Simulation summary

Calculations on the band of the bend of OH bonded to two Al (mixed with the rock of CH3 bonded to Si; the lower in wavenumber of 2 such; 6 modes per cell) at the reacting site before the step O-SiMe3* + TiCl4 → O-TiCl3* + SiMe3Cl (earlier: SiMe3(NMe2) binds at O-H and loses NMe2 as HNMe2) on hydroxylated α-Al2O3(0001), with 15.3 bridging OH per nm² (1.4 nm² cell) with r²SCAN+rVV10 (remark: such values missed their lab check in r2SCAN+rVV10) yield an intensity-weighted harmonic frequency ΣI_iω_i/ΣI_i of 870 cm^-1 and an ω$_{harm}$ (D in place of H) of 684 cm^-1.

Calculations on the band of the rock of CH3 bonded to C (the highest in wavenumber of 4 such; one mode per cell) at the reacting site after the step AlMe2(OiPr) → AlMe(OiPr)* + Me* on clean (0001) surface of ruthenium (1.0 nm² per periodic cell) with PBEsol (remark: such values missed their lab check in r2SCAN+rVV10; the product may have lower forms) yield a harm. freq. of 1127 cm^-1.